RPBE gives bcc Mo with interstitial O at its asymmetric 48.9° Σ51 grain boundary (1 -4 0)/(-10 -2 7) (site 89 of 121, sorted from most to least stable with an ML potential, 0.81 solute atoms nm⁻²) (remark: not checked against measurements) an E_seg relative to the most stable site in bulk Mo (negative if bound) of -0.91 eV.